Simulation summary

Calculations on Cu14MgNi (Amm2) with r²SCAN yield a calculated E_g of 0.00 eV.